First-principles data

aqueous conversion of [Ge(HPO4)(OH)3]⁻ (tetrahedral, singlet, ligand bound by 1 phosphoryl O, protonated at phosphoryl O) to [Ge(H2PO4)(OH)4(H2O)]⁻ (octahedral, singlet, ligand bound by 1 phosphoryl O, protonated at phosphoryl O ×2), balanced by liquid water; ligand, in any protonation state: phosphate
functional: ωB97M-V/SMD//B3LYP-D4 with no outer waters
remark: not checked against measurements
standard Gibbs energy change at 25 °C: 29.6 kJ/mol

the aqueous conversion of [RuOF3(OH)(H2O)] (distorted octahedral, singlet) to [RuOF3(OH)] (trigonal bipyramidal, singlet), balanced by liquid water
functional: r²SCAN-D4/SMD//B3LYP-D4 with no outer waters
remark: not checked against measurements
standard Gibbs energy change at 25 °C: 2.0 kJ/mol

aqueous conversion of [Fe(C3H7NO2)(OH)(H2O)4]²⁺ (octahedral, sextet, ligand bound by 1 carboxyl O, protonated at amine N) to [Fe(C3H7NO2)(OH)(H2O)3]²⁺ (trigonal bipyramidal, sextet, ligand bound by 1 carboxyl O, protonated at amine N), balanced by liquid water; ligand, in any protonation state: β-alaninate
functional: LC-ωPBE-D3(BJ)/SMD//B3LYP-D4 with no outer waters
remark: not checked against measurements
standard Gibbs energy change at 25 °C: 6.5 kJ/mol

aqueous conversion of [Cu(SO3)(H2O)3] (square pyramidal, doublet, ligand bound by 2 O) to [Cu(SO3)(H2O)2] (square planar, doublet, ligand bound by 2 O), balanced by liquid water; ligand, in any protonation state: sulfite
functional: PBE0-D3(BJ)/SMD//B3LYP-D4 with no outer waters
remark: not checked against measurements
standard Gibbs energy change at 25 °C: 3.8 kJ/mol

aqueous conversion of [Hf(H3SiO4)2(OH)2(H2O)2] (octahedral, singlet, ligand bound by 2 O, protonated at O ×6) to [Hf(H3SiO4)2(OH)2(H2O)3] (pentagonal bipyramidal, singlet, ligand bound by 2 O, protonated at O ×6), balanced by liquid water; ligand, in any protonation state: silicate
functional: ωB97M-V/SMD//B3LYP-D4 with 12 explicit outer waters and a learned potential's vibrations
remark: not checked against measurements; unsure by about 10 kJ/mol
standard Gibbs energy change at 25 °C: 5.0 kJ/mol

aqueous conversion of [Zn(C7H5O2)(H2O)5]⁺ (octahedral, singlet, ligand bound by 1 carboxyl O) to [Zn(C7H5O2)(H2O)3]⁺ (trigonal bipyramidal, singlet, ligand bound by 2 carboxyl O), balanced by liquid water; ligand, in any protonation state: benzoate
functional: PBE0-D3(BJ)/SMD//B3LYP-D4 with no outer waters
remark: not checked against measurements
standard Gibbs energy change at 25 °C: 4.4 kJ/mol

aqueous conversion of [Cu(C3H4N2)(OH)(H2O)3]⁺ (square pyramidal, doublet, ligand bound by 1 ring N, protonated at ring N) to [Cu(C3H4N2)(OH)(H2O)4]⁺ (octahedral, doublet, ligand bound by 1 ring N, protonated at ring N), balanced by liquid water; ligand, in any protonation state: pyrazole
functional: PBE0-D3(BJ)/SMD//B3LYP-D4 with no outer waters
remark: not checked against measurements
standard Gibbs energy change at 25 °C: 9.7 kJ/mol

aqueous conversion of [Y(C4H4O6)(H2O)5]⁺ (dodecahedral, singlet, ligand bound by 1 alcohol OH and 2 carboxyl O, protonated at alcohol O and coordinated alcohol O) to [Y(C4H4O6)(H2O)6]⁺ (dodecahedral, singlet, ligand bound by 1 alcohol OH and 1 carboxyl O, protonated at alcohol O and coordinated alcohol O), balanced by liquid water; ligand, in any protonation state: L-tartrate
functional: r²SCAN-D4/SMD//B3LYP-D4 with no outer waters
remark: not checked against measurements
standard Gibbs energy change at 25 °C: 22.9 kJ/mol

aqueous conversion of [Ge(OH)3(H2O)2]⁺ (trigonal bipyramidal, singlet) to [Ge(OH)3(H2O)3]⁺ (octahedral, singlet), balanced with H2O(l)
functional: ωB97M-V/SMD//B3LYP-D4 with no outer waters
remark: not checked against measurements
standard Gibbs energy change at 25 °C: 19.2 kJ/mol

aqueous conversion of [In(C3H4N2)2(H2O)4]³⁺ (octahedral, singlet, ligand bound by 2 ring N, protonated at ring N ×2) to [In(C3H4N2)2(H2O)5]³⁺ (pentagonal bipyramidal, singlet, ligand bound by 2 ring N, protonated at ring N ×2), balanced by liquid water; ligand, in any protonation state: imidazole
functional: r²SCAN-D4/SMD//B3LYP-D4 with no outer waters
remark: not checked against measurements
standard Gibbs energy change at 25 °C: 7.4 kJ/mol

the aqueous conversion of [InCl(OH)(H2O)4]⁺ (octahedral, singlet) to [InCl(OH)(H2O)5]⁺ (pentagonal bipyramidal, singlet), balanced by liquid water
functional: r²SCAN-D4/SMD//B3LYP-D4 with no outer waters
remark: not checked against measurements
standard Gibbs energy change at 25 °C: 9.9 kJ/mol

aqueous conversion of [Co(C2H7NO)(H2O)4]²⁺ (octahedral, quartet, ligand bound by 1 alcohol OH and 1 amine N, protonated at coordinated alcohol O) to [Co(C2H7NO)(H2O)3]²⁺ (trigonal bipyramidal, quartet, ligand bound by 1 alcohol OH and 1 amine N, protonated at coordinated alcohol O), balanced by liquid water; ligand, in any protonation state: ethanolamine
functional: ωB97M-V/SMD//B3LYP-D4 with no outer waters
remark: not checked against measurements
standard Gibbs energy change at 25 °C: 21.9 kJ/mol